{"compound": "GaAlIn2Se2Te2", "space_group": "Pm, no. 6", "method": "r2SCAN+D4", "alloy formation enthalpy from the Pm parent compounds InGaSeTe and InAlSeTe [meV/atom]": 18.49}